DFT results

Within HSE, GaIn2P3 in Pmn2_1 is found to have a theoretical widest band gap in the vicinity of the Fermi level of 1.649 eV and a theoretical gap between the highest occupied and lowest unoccupied levels of 1.649 eV. Cu replacing Mn (Cu(Mn)) in Mn2GeBr6 in C2/m (1 out of 8) was studied in revM06 (remark: doubtful: the run may have ended in a false, metastable or unconverged electronic or spin state), where its theoretical widest band gap in the vicinity of the Fermi level equals 3.021 eV, its theoretical gap between the highest occupied and lowest unoccupied levels equals 3.021 eV and its total spin magnetic moment of the cell equals 34 μ_B. Within B3LYP, Ge replacing Te (Ge(Te)) in cinnabar HgTe (16.7% Ge substitution) is found to have a theoretical widest band gap in the vicinity of the Fermi level of 0.346 eV and a theoretical gap between the highest occupied and lowest unoccupied levels of 0.346 eV. In the lab, undoped HgTe (phase not stated) shows a band gap of 0.0 eV (zero-gap material). As replacing Sn (As(Sn)) (2-fold site) in Sn2CaO4 in Imma (8.33% As substitution) was studied in DD-r²SCANH, where its theoretical widest band gap in the vicinity of the Fermi level equals 2.587 eV, its theoretical gap between the highest occupied and lowest unoccupied levels equals 2.587 eV, its total spin magnetic moment of the cell equals 1 μ_B and its maximum atom-resolved spin moment equals 0.207 μ_B.